Mo2NiB2 (molybdenum nickel boride) (space group Immm) was studied in DFT (PBEsol), where its mean linear thermal expansion coefficient at 300 K (full QHA, PBEsol) equals 6.0 ppm/K and its proportion of the positive thermal expansion contribution cancelled by negative-Grüneisen phonons at 300 K in PBEsol equals 0.0 %.
ErSi (space group Cmcm) was studied in PBEsol, fully quasi-harmonic, where its mean linear thermal expansion coefficient at 300 K (full QHA, PBEsol) equals 9.4 ppm/K.
CaIrSi3 (space group I4mm) was studied in PBEsol, fully quasi-harmonic, where its mean linear thermal expansion coefficient at 300 K (full QHA, PBEsol) equals 10.0 ppm/K.
Within DFT (PBEsol), Rh2Y3B14 (space group P2/m) is found to have a mean linear thermal expansion coefficient at 300 K (full QHA, PBEsol) of 7.0 ppm/K and a fraction of the positive thermal expansion canceled by negative-Grüneisen modes at 300 K (PBEsol) of 0.0 %.
Within DFT (PBEsol), Ir7Mg4As6 (space group Im-3m) is found to have a mean linear thermal expansion coefficient at 300 K (full QHA, PBEsol) of 11.1 ppm/K and a fraction of the positive thermal expansion canceled by negative-Grüneisen modes at 300 K (PBEsol) of 0.0 %.
NiFe3LiP12 (space group R-3) was studied in DFT (PBEsol), where its mean linear thermal expansion coefficient at 300 K (full QHA, PBEsol) equals 10.0 ppm/K and its fraction of the positive thermal expansion canceled by negative-Grüneisen modes at 300 K (PBEsol) equals 1 %.
SnMgSb2 (space group P-4m2) was studied in DFT (PBEsol), where its mean linear thermal expansion coefficient at 300 K (full QHA, PBEsol) equals 3.6 ppm/K and its fraction of the positive thermal expansion canceled by negative-Grüneisen modes at 300 K (PBEsol) equals 62 %.
Within PBEsol, fully quasi-harmonic, Zn3Li (space group P63/mmc) is found to have a mean linear thermal expansion coefficient at 300 K (full QHA, PBEsol) of 30.4 ppm/K.